Simulation summary

We ran DFT-PBEsol on tetragonal LiBi(110) [#123] (thickness t = 4.7 Å) and found that its surface energy γ is 0.46 J m⁻².
When tetragonal Fe2CoNi(110) [#123] (thickness t = 4.1 Å) is calculated with PET-OMat-S (machine-learned potential), the surface energy γ is 1.97 J m⁻².
When orthorhombic hafnium germanate(100) [#65] (thickness t = 13.1 Å) is calculated with DFT-r2SCAN (remark: doubtful: it includes the strain energy of another functional's geometry), the surface energy γ is 1.12 J m⁻².
When orthorhombic Mg6SiSn2(001) [#71] (thickness t = 7.0 Å) is calculated with DFT-PBEsol, the surface energy γ is 0.76 J m⁻².